PBE0-D3(BJ)/SMD//B3LYP-D4 run on aqueous-phase hydrolysis of the In-P linkage by water in the In(OH)2(H2O)-PH2 cluster representing InP, 4 further explicit waters, in pure water, hydrolysis (remark: this method missed its lab check; the metal has fewer neighbors than in many solids, so may react far more easily than its film; the metal may hold too few waters; ωB97M-V's barriers on metals are below measured ones) finished: effective activation Gibbs energy at 25 °C (maximum rise above the lowest preceding minimum, reactants included) = 80.6 kJ mol⁻¹, base-10 logarithm of the per-bond Eyring rate (s⁻¹) in neat water at 25 °C = -1.3
r2SCAN meta-GGA run on amorphous InGaZnO_x (In/Ga/Zn molar ratio 1/3/6), O atom (bonded to 2 Ga and 1 Zn; 2.87 Å from the defect) (the higher in coupling of 2 such) at an O vacancy holding one H (charge +1; as H on metal; the missing O was bonded to 1 Ga and 3 Zn; nearest metals Ga at 1.8 Å, Zn at 2.0 Å, Zn at 2.3 Å, Zn at 2.8 Å and Ga at 3.4 Å) (remark: such values missed their lab check; a learned potential made the glass) finished: ¹⁷O quadrupolar coupling constant C_Q = 5.08 MHz, EFG tensor asymmetry = 0.65
HSE06 hybrid DFT run on C (#227), N_C–Va_C center, net spin 2 μB at charge -1 and 1 μB at charge -2 (remark: such barriers missed their lab check, and real ones can be far lower) finished: Marcus activation energy for electron capture by the defect in charge state -1 = 0.19 eV
HSE06 on r²SCAN geometries run on amorphous InGaZnO_x (In/Ga/Zn molar ratio 2/3/1), O atom (bonded to 1 In, 1 Ga and 2 Zn; 2.94 Å from the defect) at an O vacancy holding one H (charge -1; as H on metal; the missing O was bonded to 1 In, 2 Ga and 1 Zn; nearest metals In at 1.6 Å, Ga at 2.0 Å, Ga at 2.1 Å, Zn at 2.7 Å and Ga at 3.5 Å) (remark: such values missed their lab check; a learned potential made the glass; it may ionize in a larger cell; metals trap two of the electrons, and in HSE06 such forms are almost never as stable as charge +1) finished: ¹⁷O quadrupolar coupling constant C_Q = -1.04 MHz
harmonic transition-state theory on RPBE//rev-vdW-DF2 run on the reaction N2H4* → 2 NH2* on Mo(110) precovered with 2.3 (EtCp) per nm², 1.75 nm² cell finished: log₁₀ of the forward rate constant kf (s⁻¹) at 200 °C = 5.8, log₁₀ of the forward rate constant kf (s⁻¹) at 300 °C = 7.1, log₁₀ of the forward rate constant kf (s⁻¹) at 400 °C = 8.1, log10 of the reverse rate coefficient in s⁻¹ per surface site at 300 °C, for unit coverages of the reacting species = -11.7
r²SCAN+rVV10 run on Pca2_1 ZrO2 (001) slab in vacuum (6 cation layers), polar axis c, 1×2 cell, with 2 × (OH⁻ added on the positive face and H⁺ added on the negative face), doped with 1 Sn for Zr per 53 Å² cell, dopants in the outermost cation layer at the polarization's negative face (remark: not checked against measurements; sensitive to the arrangement of H) finished: change in E_vac(positive polar face) − E_vac(negative polar face) due to doping = 0.00 eV
PBEsol ΔSCF on r²SCAN geometries run on orthorhombic Hf0.5Zr0.5O2 between W(001) electrodes with 6.0 more O per nm², O atom (bonded to 2 W at 2.19 to 2.20 Å and 2 Hf at 2.23 to 2.25 Å; 2.6 Å from the defect's centre; 1.6 Å into the orthorhombic Hf0.5Zr0.5O2 from the electrode's outer plane that the polarization points away from) at an O vacancy (1.4 Å outside the electrode's outer plane that the polarization points away from) in a stack (remark: atoms' shifts narrowly missed their lab check; one small model of the interface; the stack has a lower, rebuilt form; atoms move off their sites; the defect has rebonded away from its first site; the oxide's binding energies are probably too high) finished: O 1s CEBE (zero at EF, scale calibrated to one measured line) = 530.66 eV
harmonic transition-state theory on r²SCAN+rVV10//rev-vdW-DF2 run on Zn(C2H5)2_ads → Zn(C2H5)_ads + C2H5_ads on the Rh(111) slab (areal density of preadsorbed C2H5 = 5.0 nm⁻²), 1.01 nm² cell (remark: the same calculation in rev-vdW-DF2 missed its lab check on clean surfaces' barriers; the saddle has no imaginary mode on a rigid slab; getting through the layer probably has a higher barrier; the saddle is mainly another motion than the bond's breaking; the slab's lower magnetic state isn't used; may be too fast, as any rise to the separated fragments isn't counted) finished: log10 of the probability of reaction per impinging gas molecule at 300 °C, provided the layer does not block it = 0.0
r²SCAN+rVV10 run on amorphous GeSe2, reaction Ge-Se + HF → Ge-F + H-Se of one molecule with one Ge-Se bond, at one 2.38 Å bond picked as typical, with the attacked Ge bonded to 4 Se, and the leaving Se to 2 Ge at an angle of 80° to the bond, before the molecule comes (remark: a learned potential made the glass) finished: net Bader charge of the germanium atom under attack = 1.00 e, AIM charge on the departing selenium atom = -0.50 e
HSE06 hybrid DFT run on zinc-blende GaP (F-43m), Hf on Ga's site, charge 0, spin 1/2, about D2 symmetry, nucleus: P with 3 Ga at 2.35 to 2.36 Å and 1 Hf at 2.49 Å, 2.49 Å from the atom with the most spin, mean of 4 alike finished: Voronoi spin population of the atom = 0.033 electrons, s contribution to the site's PAW-sphere spin magnetisation = -0.003 electrons, PAW-sphere p spin population of the atom = -0.013 electrons, atomic d spin population ρd (PAW sphere) = 0.010 electrons
HSE06 hybrid DFT run on C_O + H near the interface of amorphous HfO2 on amorphous InGaZn4O7, 0.2 Å into the amorphous HfO2 from interface 1 (remark: one site in one model; the passivant doesn't stay bonded at the defect) finished: total spin magnetic moment (q = +7) = 0.00 μB
HSE06 hybrid DFT run on vacancy of Sn beside an adatom of H in free-standing monolayer 1T-SnS2 (remark: such sites, shapes and spins missed their lab check) finished: total magnetic moment (spin only) in charge state -1 = 0.0 μB, H–S bond length to the nearest neighbor (q = -1) = 1.35 angstrom, H atom height h relative to the outer atomic plane of the sheet at charge -1 = 0.87 angstrom, net Bader charge of H in the -1 charge state = 0.01 e, total magnetic moment (spin only) in charge state -2 = 1 μB, H–S bond length to the nearest neighbor (q = -2) = 1.34 angstrom
binary-encounter-Bethe (BEB) theory on G0W0 levels//ωB97X-D3(BJ) run on gaseous Zn(iPr)2, name: diisopropylzinc (remark: this method missed its lab check) finished: maximum total electron-impact ionization cross section = 21.3 Å²
optB86b-vdW on r²SCAN geometries run on TiC (#225), Y_Ti (remark: not checked against measurements) finished: defect formation energy of dissolved Y, chemical potentials fixed by bulk Y and bulk Ti = 3.27 eV
rev-vdW-DF2 run on reaction Ru(cod)(CO)3* → Ru(cod)(CO)2* + CO* on Ru(0001) precovered with 7.5 CO per nm², 1.59 nm² cell, cod: 1,5-cyclooctadiene (remark: this method missed its lab check on clean surfaces' barriers; the clean surface's value is doubtful) finished: TS energy shift, covered minus clean surface, gas-referenced = 0.57 eV
transition-state theory on r²SCAN+rVV10 run on a-Zn2SiO4, reaction Si-O + CH3OH → Si-OCH3 + H-O of one molecule with one Si-O bond, at one 1.66 Å bond picked as typical, with the attacked Si bonded to 4 O, and the leaving O to 2 Si and 1 Zn at angles of 120° and 121° to the bond (remark: not checked against measurements; a learned potential made the glass; other bonds change too; includes the molecule's move from another atom, where it may react more easily; a higher saddle may lie on the way; no tunnelling or back reaction) finished: log10 of the pre-exponential factor in s⁻¹ at 25 °C, including the zero-point contribution = 14.2, log10 of the pre-exponential factor in s⁻¹ at 400 °C, including the zero-point contribution = 13.7, log10 of the pre-exponential factor in s⁻¹ at 900 °C, including the zero-point contribution = 13.6
LAK with a full core hole on r²SCAN geometries run on amorphous InGaZnO_x (In/Ga/Zn molar ratio 2/1/3), mean spectrum of 8 random O atoms, defect-free, quenched sample 3, 1 eV broadening, energy scale calibrated to ZnO's measured peak (remark: not checked against measurements; a learned potential made the glass) finished: peak absorption cross section at the oxygen K edge (1st peak out of 2) = 0.98 Mb, O K-edge absorption cross section at the 2nd of 2 peaks = 0.76 Mb
PBE0-D3(BJ)//ωB97X-D3(BJ) run on gaseous Mg(tBu)2, name: bis(tert-butyl)magnesium (remark: not checked against measurements) finished: vertical ionization potential = 6.96 eV, adiabatic IE = 6.56 eV, EA_ad = 0.52 eV, vertical detachment energy of the anion = 0.88 eV
rev-vdW-DF2 on r²SCAN+rVV10 geometries run on single Cs atom on free-standing 1H-MoS2 monolayer with a double O_S substitution at one S column (remark: not checked against measurements) finished: trans-sheet penetration energy barrier measured from the as-landed position = 12.22 eV
r²SCAN+rVV10 run on a-La2Hf2O7, reaction Hf-O + H2 → Hf-H + H-O of one molecule with one Hf-O bond, lowest found in a search over such bonds (remark: barely checked against measurements; a learned potential made the glass; probably about 0.2 eV too low, to judge by coupled cluster on molecules; the search is unsure in glasses with a metal; the molecule may have easier ways to react; the energy may include a settling of the glass) finished: transition-state energy relative to the gas-phase molecule and pristine glass = 0.52 eV
HSE06 on r²SCAN geometries run on amorphous Ga-Zn-O with Ga:Zn = 2:1, Ga atom (bonded to 5 O; 3.03 Å from the defect) at interstitial H (charge -1; as a hydroxyl; nearest metals Ga at 2.5 Å, Ga at 2.5 Å, Ga at 2.6 Å, Ga at 3.0 Å and Ga at 3.1 Å) (remark: such values missed their lab check; a learned potential made the glass; metals trap two of the electrons; includes a lasting rearrangement of the glass) finished: gallium-71 quadrupolar coupling C_Q = -15.7 MHz
r²SCAN+rVV10 run on polar Pca2_1 Hf0.5Zr0.5O2(111) slab between the (0001) faces of two ruthenium electrodes shorted together, 6 cation planes thick, ordered alloy, hcp Ru strained to fit the film, abrupt single-domain model, polarization counted from cubic fluorite, with Al in place of the metal of the electrode's first plane at its top interface, polarized away from the top interface, at the interface that the polarization points away from (remark: not checked against measurements) finished: d_int (last cation plane of the film to first plane of the electrode) = 2.87 angstrom, rumpling of the electrode's first atomic plane = 0.44 angstrom, electrode Bader charge (half nearest the interface) = 4.20 e/nm², Bader atomic charge averaged over the film's outermost O atoms = -1.44 e, maximum O–cation rumpling at the film's termination (positive for O outward) = 1.15 angstrom
HSE06 hybrid DFT run on monoclinic HfO2 (#14), S_O–Ti_Hf center, charge -1, spin 1/2, on the O site with 3 Hf at a mean 2.08 Å, about C1 symmetry, nucleus: O with 3 Hf at 2.04 to 2.12 Å, 2.97 Å from the atom with the most spin finished: smallest-magnitude principal value of the ¹⁷O hyperfine tensor = -4.83 MHz, principal component of A(¹⁷O) with the second-largest magnitude = -4.96 MHz, largest-magnitude principal value of the ¹⁷O hyperfine tensor = -9.38 MHz, core contribution to the ¹⁷O Fermi contact term = 0.81 MHz
HSE06 hybrid DFT run on ceria (CeO2), Ag on Ce's site finished: nearest-neighbor Ag-O distance (charge state -3) = 2.56 angstrom, displacement of Ag from the lattice site in charge state -3 = 0.00 angstrom
HSE06 on r²SCAN+rVV10 geometries run on AbC BaC-stacked antiparallel heterobilayer of MgCl2 on HfS2, sites lettered from the bottom, anions in capitals, strained to a common lattice (remark: not checked against measurements) finished: VBM at Γ relative to the vacuum level above = -6.952 eV, contribution of layer 1 from the bottom to the valence band maximum = 100 %, contribution of layer 2 from the bottom to the valence band maximum = 0.00 %, conduction band edge at M with respect to the vacuum level above the slab = -4.881 eV, fraction of the CBM state localized on layer 1 from the bottom = 100 %, fraction of the CBM state localized on layer 2 from the bottom = 0.00 %
HSE06 hybrid DFT run on wurtzite AlN (#186), C_N–Hf_Al center, charge -1, spin 1/2, about Cs symmetry, nucleus: Al with 4 N at 1.85 to 1.91 Å, 5.29 Å from the atom with the most spin finished: aluminum-27 nuclear quadrupole coupling eQV_zz/h = 2.43 MHz, asymmetry parameter of the electric-field-gradient (EFG) tensor = 0.84, Voronoi spin population of the atom = 0.012 electrons, s contribution to the site's PAW-sphere spin magnetisation = 0.003 electrons, PAW-sphere p spin population of the atom = 0.003 electrons, atomic d spin population ρd (PAW sphere) = 0.001 electrons
HSE06 hybrid DFT run on interstitial H atom in the vicinity of the a-ZrO2/a-Al2O3 interface, 4.7 Å into the amorphous Al2O3 from interface 2, bonded to 1 O at charge +1, bonded to 2 Al at charge -1 (remark: one site in one model) finished: total spin magnetic moment (q = -1) = 0.00 μB, shortest bond length of the H atom, to Al, charge state -1 = 1.763 angstrom, IAO charge on the hydrogen atom (q = -1) = -0.28 e
LAK on r²SCAN geometries run on amorphous In-Ga-Zn oxide (In:Ga:Zn = 3:2:1), O atom (bonded to 1 In, 2 Ga and 1 Zn; 3.16 Å from the defect) at interstitial H (charge -1; as H on metal; nearest metals In at 1.8 Å, In at 2.2 Å, Zn at 2.8 Å, In at 3.2 Å and Ga at 3.4 Å) (remark: such values missed their lab check; a learned potential made the glass; usually not the lowest form at this charge) finished: ¹⁷O quadrupolar coupling constant C_Q = -3.46 MHz
HSE06 hybrid DFT run on Ga vacancy (V_Ga) near the Al2O3/Ga-terminated GaAs(001) interface, 6.1 Å into the GaAs from interface 1, the upper cation-terminated (001) face of GaAs against Al2O3, at a site bonded to 4 As (remark: one site in one model; not converged with the cell's size; a broken-symmetry spin state; this method missed its lab check) finished: U_eff (q = -2) = 0.43 eV
PW6B95-D3(BJ)//ωB97X-D3(BJ) run on gas-phase proton-transfer reaction Sn(CH3)2F2 + HF → Sn(CH3)F3 + CH4 (remark: the same calculation in ωB97M-V missed its lab check on activation energies) finished: enthalpy of the singlet transition state relative to the separated reactants at 298 K = 94.4 kJ mol⁻¹
CCSD(T)//ωB97X-D3(BJ) run on gas-phase electron-impact dissociative ionization SnCl4(OH2) + e⁻ → H2O⁺ + SnCl4 + 2e⁻ (remark: not checked against measurements) finished: minimum energy thermochemically required for the reaction at 0 K = 12.78 eV
rev-vdW-DF2 run on HCN adsorbed on Si-terminated tetragonal WSi2(112) precovered with 12.1 N per nm², 1.24 nm² cell (remark: the surface itself rearranges; the layer rearranges into a lower form than its reference; the layer has a lower arrangement that the search missed; may include a further rebuilding of the surface) finished: nearest surface Si distance from adsorbate C = 1.89 angstrom, nearest surface Si distance from adsorbate N = 1.77 angstrom, d(C–H) in the adsorbate = 1.10 angstrom, d(C–N) in the adsorbate = 1.37 angstrom